| compound | space group | case | method | remark | result |
|---|---|---|---|---|---|
| Pd(111) with a terrace Cl density of 1.0 per nm² | - | etch step *PdCl + *Cl → PdCl2(g) (the Pd is an adatom, and takes Cl from the terrace), in-plane supercell area: 1.05 nm2 | RPBE//r2SCAN+rVV10 | not checked against measurements; a higher saddle may lie on the way; its electronic state is in doubt | kinetic barrier 0.06 eV; reverse activation energy from the adsorbed products 0.46 eV |
| α-cristobalite SiO<sub>2</sub>(101) surface with a single-silanol density of 4.9 nm⁻² | - | reaction O-Fe(C5H5)* + H2S → O-Fe(SH)* + CpH (co-reactant's ligand exchange; following O-H* + FeCp2 → O-Fe(C5H5)* + CpH; the grafted Fe is bonded to one O and one OH of the surface), 1.63 nm² simulation cell | r2SCAN+rVV10 | this method missed its lab check on barriers | energy barrier measured from the adsorbed state 0.57 eV; E<sub>TS</sub> relative to separated reactants 0.02 eV; reverse activation energy from the adsorbed products 0.94 eV; max(E<sub>j</sub> − E<sub>i</sub>) over all states i and later states j of the reaction path, including the desorbed state 1.10 eV |
| single Sb atom adsorbed at an A-type, square-microfaceted step of Al(111) | - | - | transition-state theory on r2SCAN+rVV10 | this method missed its lab check on barriers | intralayer hop rate per path on the terrace, 25 °C 5.3e+08 s⁻¹; intralayer hop rate per path on the terrace, 100 °C 2.8e+09 s⁻¹; intralayer hop rate per path on the terrace, 250 °C 1.9e+10 s⁻¹; intralayer hop rate per path on the terrace, 400 °C 5.4e+10 s⁻¹ |
| amorphous In-Ga-Zn oxide (In:Ga:Zn = 3:2:1) | - | O atom (of those within 4 Å) whose 1s level changes most at an O vacancy (charge 0) | r2SCAN with half a core hole | such values missed their lab check; a learned potential made the glass; some sites may ionize in a larger cell; some sites aren't minima in HSE06; some sites include a lasting rearrangement of the glass | O K-edge XAS centroid shift std. dev. (1σ, 32 sites) 0.26 eV; O K-edge absorption centroid shift relative to the same atom without the defect, averaged over the 7 sites coordinated by 2 In and 1 Ga -0.04 eV; per-atom defect-induced shift of the O K-edge centroid, averaged over the 3 O sites coordinated by 3 In -0.17 eV; O K-edge XANES centre-of-gravity shift relative to the defect-free host at the same atom, averaged over the 7 sites coordinated by 1 In, 1 Ga and 1 Zn -0.08 eV |
| amorphous In<sub>2</sub>O<sub>3</sub> | - | O atom (bonded to 4 In; 1.74 Å from the defect) at interstitial H (charge +1; as a hydroxyl; nearest metals In at 2.6 Å, In at 2.6 Å, In at 2.6 Å, In at 2.7 Å and In at 2.8 Å) | DFT (r2SCAN) | not checked against measurements; a learned potential made the glass; without the cell's charged background, about 0.2 eV higher per unit of positive charge; with the core hole its sign may differ | O 1s binding energy shift in the initial-state approximation, relative to the O mean in the pristine film 0.39 eV; initial-state ΔBE(O 1s) vs. the same atom without the defect 0.42 eV |
| the reaction Co(CO)4* → Co(CO)3* + CO* on Al/Co-terminated CoAl(110) precovered with 4.4 H per nm² | - | 0.91 nm² cell | harmonic transition-state theory on rev-vdW-DF2 | this method missed its lab check on clean surfaces' barriers; may be too fast, as any rise to the separated fragments isn't counted | log10 of the reactive sticking coefficient at 300 °C, neglecting site blocking by the layer 0.0 |
| CdTe (F-43m) with Li on 1.56% of the Cd sites (2.3×10²⁰ cm⁻³) | - | periodic array of neutral dopants, at the undoped r2SCAN+rVV10 lattice, no spin-orbit coupling | DFT (r2SCAN) | not checked against measurements | relative band velocity at E<sub>F</sub> (doped/undoped, with the dopant-array band-folding correction) 0.97; retained spectral weight (unfolded band, Fermi surface) 98 %; fraction of the band's weight on lithium at the Fermi surface 0.2 %; pre-doping band weight on the replaced atom at E<sub>F</sub> 0.3 % |
| the gas-phase protolysis Pt(MeCp)(CH3)3 + (CH3)3CNH2 → Pt((CH3)3CNH)(MeCp)(CH3)2 + CH4 | - | - | ωB97X-D3(BJ) | - | r_Pt–N (new bond in product 1) 2.03 Å; Mayer bond order of the first product's new platinum–nitrogen bond 0.80; Hirshfeld charge q(Pt) in the first product 0.53 e; length of the newly formed H–C bond in the second product 1.10 Å; MBO of the newly formed H–C bond in product 2 1.00 |
| elementary step *SiBrI<sub>3</sub> → *SiBrI<sub>2</sub> + *I on the Si/Ti-terminated (131) facet of TiSi<sub>2</sub> (C54 structure, a < b < c) | - | - | r2SCAN+rVV10//rev-vdW-DF2 | the same calculation in rev-vdW-DF2 missed its lab check; it probably has a faster way to split; an earlier saddle may be higher; a reactant or product has no intact minimum; further bonds break past the saddle | transition-state energy referenced to the vapor-phase reactant -3.02 eV |
| NiCl<sub>2</sub>* → NiCl* + Cl* on the Ni-terminated (100) surface of δ-Ni<sub>2</sub>Si (b < a < c setting) with 3.8 N(CH<sub>3</sub>)<sub>2</sub>/nm² preadsorbed | - | periodic surface cell of 1.05 square nanometres | r2SCAN+rVV10//rev-vdW-DF2 | the same calculation in rev-vdW-DF2 missed its lab check on clean surfaces' barriers; the surface itself rearranges; the layer rearranges into a higher form than its reference, and a lower one may exist | forward activation barrier from the adsorbed reactant 0.12 eV; transition-state energy referenced to the vapor-phase reactant -2.99 eV; change in apparent activation energy relative to the clean surface, both measured from the gas phase 0.48 eV |
| interstitially incorporated Bi in amorphous Ta<sub>50</sub>N<sub>32</sub>O<sub>18</sub> | - | largest-void insertion with ionic relaxation, mean of the per-site values | DFT (r2SCAN) | this method missed its lab check; a learned potential made the glass; single hops understate the barrier to diffusion | single-hop diffusion barrier, easiest hop 2.46 eV; E<sub>sol</sub> at the saddle point of the easiest hop, referenced to bulk Bi 4.50 eV |
| reaction [Hf(OH)<sub>2</sub>(H<sub>2</sub>O)<sub>6</sub>]²⁺ + C<sub>2</sub>H<sub>6</sub>O<sub>2</sub> ⇌ [Hf(C<sub>2</sub>H<sub>5</sub>O<sub>2</sub>)(OH)(H<sub>2</sub>O)<sub>6</sub>]²⁺ + H<sub>2</sub>O in aqueous solution | - | ligand, in any protonation state: ethylene glycol | r2SCAN-D4/SMD//B3LYP-D4 with no outer waters | not checked against measurements, and ωB97M-V/SMD's mean absolute error on binding constants is 9.3 log units | log10 equilibrium constant (25 °C) 0.5 |
| amorphous In-Zn oxide (In:Zn = 2:1) | - | O atom (of those within 4 Å) whose 1s level changes most at an O vacancy (charge 0) | r2SCAN with a full core hole | such values missed their lab check; a learned potential made the glass; some sites may ionize in a larger cell; some sites aren't minima in HSE06; some sites include a lasting rearrangement of the glass | average defect-induced shift in the absorption onset of the O K edge, same atom with and without the defect, for the 7 absorbing sites bonded to 3 In -0.46 eV; site-averaged O K-edge onset shift ΔE<sub>onset</sub> for O bonded to 3 In and 1 Zn (6 sites, relative to the same atom in the defect-free cell) -0.13 eV; average defect-induced shift in the absorption onset of the O K edge, same atom with and without the defect, for the 5 absorbing sites bonded to 4 In -0.39 eV; average shift in the center of gravity of the O K-edge absorption spectrum relative to the same atom without the defect (23 sites) -0.09 eV; change in centroid energy of an atom's O K-edge absorption on introducing the defect, lowest of 23 sites -0.43 eV; O K-edge absorption centroid shift relative to the same atom without the defect, maximum over 23 sites 0.13 eV |
| GaP (F-43m) with Sc on 3.12% of the Ga sites (7.7×10²⁰ cm⁻³) | - | periodic array of neutral dopants, at the undoped r2SCAN lattice, no spin-orbit coupling | LAK on r2SCAN geometries | not checked against measurements | L-valley energy relative to the conduction band minimum in the undoped host 0.230 eV; L-valley energy relative to the conduction band edge (doped minus undoped) 0.161 eV; energy of the zone-centre electron valley measured from the conduction-band edge, without doping 0.665 eV; change from undoped to doped in the band-edge-referenced energy of the conduction valley at k = 0 0.155 eV |
| amorphous In-Ga-Zn oxide (In:Ga:Zn = 10:1:1) | - | O atom (bonded to 4 In; 3.31 Å from the defect) at an O vacancy (charge 0; the missing O was bonded to 3 In and 1 Ga; nearest metals Ga at 1.7 Å, In at 1.9 Å, In at 2.4 Å, In at 2.9 Å and In at 3.5 Å) | LAK on r2SCAN geometries | such values missed their lab check; a learned potential made the glass | nuclear quadrupole coupling constant C_Q of ¹⁷O 3.38 MHz |
| interstitially incorporated Zr in amorphous Ru<sub>37</sub>Ta<sub>37</sub>N<sub>26</sub> | - | largest-void insertion with ionic relaxation, mean of the per-site values | PBEsol on r2SCAN geometries | the same calculation in r2SCAN missed its lab check; a learned potential made the glass; single hops understate the barrier to diffusion | single-hop diffusion barrier, easiest hop 1.98 eV; E<sub>sol</sub> at the saddle point of the easiest hop, referenced to bulk Zr 1.08 eV |
| amorphous In-Ga mixed oxide with a molar In-to-Ga ratio of 1:1 | - | Ga atom (bonded to 4 O; to 5 O without the defect; 2.55 Å from the defect) at an O vacancy (charge 0; the missing O was bonded to 1 In and 2 Ga; nearest metals Ga at 1.5 Å, In at 1.6 Å, Ga at 2.6 Å, Ga at 3.3 Å and In at 3.4 Å) | LAK on r2SCAN geometries | such values missed their lab check; a learned potential made the glass | C_Q (e²qQ/h) of ⁷¹Ga 29.5 MHz |
| clean (110)-oriented InAs surface | - | surface As atom (bonded to 3 In, and to W of the adsorbate; 0.4 Å below the adsorbate-free surface's top heavy atom) beside the adsorbed product of the step WF6 → WF5* + F*, 0.64 nm⁻² coverage | PBEsol ΔSCF on r2SCAN+rVV10 geometries | its lab check passed, but had no case like this; its calibration, in a metal, may not carry over; the product may have lower forms; less sure, as electrons probably drifted into a level that the hole pulls down | As 3d5/2 BE (vs. E<sub>vac</sub> of the adsorbate-free surface, one-point calibration to experiment) 45.68 eV |
| amorphous InGaZnO<sub>4</sub> surface carrying 6.9 × 10¹⁴ OH/cm² | - | band of the O-H stretch of OH bonded to Ga and Mo (one mode per cell) at the reacting site before the step O-MoO2Cl* + H2O → O-MoO2(OH)* + HCl (earlier: MoO2Cl2 binds at O-H and loses Cl as HCl), slab model with a cell area of 1.2 nm² | rev-vdW-DF2 | one small patch, and a learned potential made the glass | average length of the stretching bonds 0.973 Å |
| ZrSi2 | Cmcm | Pt on Zr's site, rich limits set by the pure elements or spontaneous vacancies, ignoring other compounds | RPBE on r2SCAN geometries | not checked against measurements | heat of solution of bulk platinum at the Zr-rich limit 2.07 eV; heat of solution of bulk platinum at the Si-rich limit 0.41 eV |
| polar orthorhombic (Pca21) Hf0.5Zr0.5O2 with Sc on 6.25% of the cation sites and Cl on 3.12% of the anion sites | - | stress-free, one quasi-random Hf15Zr15Sc2O62Cl2 cell, single domain, axis 1 the long one and 3 along the polarization as counted from fluorite | hybrid DFT (HSE06) | not checked against measurements | stiffness coefficient C11 334 GPa; stiffness coefficient C22 383 GPa; stiffness coefficient C33 366 GPa; stiffness coefficient C23 115 GPa; stiffness coefficient C13 83 GPa; stiffness coefficient C12 126 GPa |
| gas-phase conversion of InCl<sub>3</sub> to InBrCl<sub>2</sub> via protonolysis by HBr with release of HCl | - | - | PW6B95-D3(BJ)//ωB97X-D3(BJ) | the same calculation in ωB97M-V missed its lab check on activation energies; the saddle lies below the separated products | H(TS) − H(separated reactants) at 298 K on the singlet (S = 0) surface -19.8 kJ mol⁻¹ |
| (2×2)-O_fcc/Ir(111) at θ_O = 0.25 | - | surface Ir atom (bonded to H and 9 Ir; 1.2 Å below the adsorbate-free surface's top heavy atom; one of 3 alike) beside intact adsorbed Al(NMe2)3, 0.98 nm⁻² coverage | r2SCAN+rVV10 | - | bonded Ir–H distance 1.83 Å; shortest Ir-Ir bond distance 2.70 Å; Ir-Ir bond length (max) 2.73 Å |
| NHN adsorbate on Rh(100) | - | - | rev-vdW-DF2 | - | net atoms-in-molecules (AIM) charge of the adsorbate -0.62 e; work function change upon adsorption at one adsorbate per 1.16 nm² -0.28 eV; upper end of the adsorbate's harmonic vibrational spectrum 3303 cm-1 |